According to r2SCAN meta-GGA, monoclinic Ni2Rh2Zn (space group C2/m) has a formation energy of -0.11 eV atom⁻¹.
At the r2SCAN meta-GGA level, tetragonal Hf3NbZn12 (space group P4/mmm) shows a formation energy of -0.21 eV atom⁻¹.
According to r2SCAN+rVV10, monoclinic ReOF4 (space group C2/c) has a formation energy of -2.28 eV atom⁻¹.
According to r2SCAN meta-GGA, orthorhombic Y2CoIrAl4 (space group Amm2) has a formation energy of -0.70 eV atom⁻¹.